DFT results

When an O atom (bonded to 1 In, 1 Ga and 2 Zn; 2.51 Å from the defect) at an O vacancy holding two H (charge +2; as one H on metal and a hydroxyl; the missing O was bonded to 2 In, 1 Ga and 1 Zn; nearest metals Ga at 1.7 Å, Zn at 2.0 Å, In at 2.6 Å, In at 2.9 Å and Ga at 3.1 Å) in low-density a-InGaZnO4 (ρ = 5.53 g/cm³) is calculated with HSE06 on r2SCAN geometries (remark: such values missed their lab check; a learned potential made the glass), the ¹⁷O quadrupole coupling C_Q (eQV_zz/h) is -3.41 MHz.
When an O atom (bonded to 4 In; 3.93 Å from the defect) at interstitial H (charge -1; as H on metal; nearest metals In at 1.9 Å, In at 2.0 Å, In at 2.8 Å, In at 2.8 Å and In at 3.3 Å) in In2O3 in the amorphous phase is calculated with HSE06 on r2SCAN geometries (remark: such values missed their lab check; a learned potential made the glass; usually not the lowest form at this charge; the sign means little, as η is near 1), the ¹⁷O quadrupole coupling C_Q (eQV_zz/h) is -1.53 MHz.